DFT results

Within GGA-PBEsol, a neutral V vacancy in VTaO4 (P2/c) (24-atom cell) is found to have a N(E) within ~0.4 eV of EF of 0.322 states/eV per atom, an electron spin polarization in an energy window around EF of 93.75 %, a M_tot per cell of 3 μB and a maximum atom-resolved spin moment of 1.162 μB. Within r2SCAN meta-GGA, a tungsten substitutional on cobalt in D019 Co3Mo (P63/mmc) (1/18 substitution) is found to have a N(E) within ~0.4 eV of EF of 0.775 states/eV per atom, an electron spin polarization in an energy window around EF of -5.93 %, a M_tot per cell of 11.29 μB and a maximum atom-resolved spin moment of 1.129 μB. A chromium substitutional on iridium in IrO2 (P42/mnm) (1/8 substitution) was studied in r2SCAN meta-GGA, where its N(E) within ~0.4 eV of EF equals 0.407 states/eV per atom, its electron spin polarization in an energy window around EF equals 3.44 %, its M_tot per cell equals 0.432 μB and its maximum atom-resolved spin moment equals 2.594 μB. Bi substituting for Ge (site 1 of 3) in La2Ni3RhGe4 (C222) (1 in 12) was studied in optB88-vdW, where its N(E) within ~0.4 eV of EF equals 0.682 states/eV per atom.